formula  symmetry  case  functional  remark  result
Sc2FeRuIn2  Amm2  +2.4% [100] uniaxial strain  DFT (r2SCAN)  without LO-TO splitting  top zone-centre optical mode 282 cm^-1
YGaF6  Fm-3m  -  PET-MAD-S 1.6 (machine-learned potential)  -  B_0 94 GPa
ordered ZnSi0.5Ge0.5N2  Pc  -  DFT (r2SCAN)  -  atomic volume 10.8 Å³/atom
ordered Ge0.7Si0.3  R3m  -  DFT (PBEsol)  -  single-crystal elastic constant C13 31.57 GPa; single-crystal elastic constant C33 163.2 GPa; single-crystal elastic constant C44 48.23 GPa; VRH Poisson's ratio 0.213; empirically predicted hardness H_V 8.139 GPa; polycrystalline P-wave velocity 5.729 km/s
PbLa2SnO6  R3  -  DFT (r2SCAN)  -  formation energy from the elements -2.59 eV/atom
LaGa2Si2  P-3m1  -  AM05  -  N(E) within ~0.2 eV of E_F 0.423 states/eV per atom
Ti3RhZn2  P4mm  -  PET-OMat-S (machine-learned potential)  -  B_0 119 GPa
YAuS2  C2/m  -  DFT (r2SCAN)  -  calculated electronic band gap 2.14 eV